gas-phase abstraction Rh(EtCp)(cod) + OH → Rh(cyclo[CH2CH2CHCHCH2CHCHCH])(EtCp) + H2O, cod: 1,5-cyclooctadiene; transition-state theory with Eckart tunneling on PW6B95-D3(BJ)//ωB97X-D3(BJ) (remark: not checked against measurements); common logarithm of the high-pressure limiting rate coefficient in cm³ molecule⁻¹ s⁻¹ at 100 °C -12.6; common logarithm of the high-pressure limiting rate coefficient in cm³ molecule⁻¹ s⁻¹ at 200 °C -12.6; common logarithm of the high-pressure limiting rate coefficient in cm³ molecule⁻¹ s⁻¹ at 300 °C -12.7; common logarithm of the high-pressure limiting rate coefficient in cm³ molecule⁻¹ s⁻¹ at 400 °C -12.6
SiH$_3$CH$_3$ on NbSi$_2$(10$\bar{1}$2) with Si termination and an I precoverage of 5.2 per nm², slab area 1.53 × 10⁻¹⁴ cm² per cell; RPBE//rev-vdW-DF2 (remark: the same calculation in rev-vdW-DF2 missed its lab check on clean surfaces; the surface itself rearranges; an adsorbed state may be short-lived; it binds differently on the clean surface); shift in adsorption energy vs. the clean surface (positive if weaker) 0.35 eV
bond-breaking step MoO$_2$F$_2$* → MoOF$_2$* + oxygen adatom on molybdenum (110) with a preadsorbed C$_2$H$_5$ density of 3.6 nm⁻², slab area 1.12 × 10⁻¹⁴ cm² per cell; rev-vdW-DF2 (remark: this method missed its lab check on clean surfaces' barriers; the layer rearranges into a higher form than its reference, and a lower one may exist); energy barrier for the surface reaction from the adsorbed initial state 0.29 eV; E$_a$,app (from the gas-phase reactant) -3.63 eV
ferroelectric orthorhombic hafnium(IV) oxide, scandium atom occupying a hafnium lattice site paired with a scandium atom occupying a hafnium lattice site (Sc$_{\mathrm{Hf}}$–Sc$_{\mathrm{Hf}}$), ground-state configuration in each charge state; DD-r2SCAN (remark: the pair may not be bound; not checked against measurements); P$_{min}$ (q = -2, E$_F$ at VBM), lowest principal value of the elastic dipole tensor P$_{ij}$ (P > 0 for expansion) -0.7 eV; intermediate principal value of the elastic dipole tensor (positive = expansive) for charge state -2, Fermi level at the VBM 5.5 eV; maximum principal elastic dipole, charge -2, E$_F$ − E$_{VBM}$ = 0 (positive for expansion) 6.5 eV